{"formula": "diamond cubic Si", "sg": "Fd-3m", "case": "Ge on Si's site next to interstitial F, charge +1, C1 but nearly Cs symmetry", "xc": "PBEsol at r2SCAN's lattice", "average F–Si bond length (2 bonds of the defect F, 64-site supercell, single k-point) [Å]": 1.772}
{"formula": "4H-SiC", "sg": "P63mc", "case": "Si on C's site next to interstitial F, 4H polytype, charge +1, Cs symmetry", "xc": "PBEsol at r2SCAN's lattice", "mean F–Si distance (defect F to 2 Si neighbours) [Å]": 1.679, "d_min(Si–F) at the defect [Å]": 1.666}